Simulation summary

(110) NiSn6Bi surface in C2/m, 3.4 Å thick by r2SCAN+rVV10 => E_surf 0.74 J m⁻²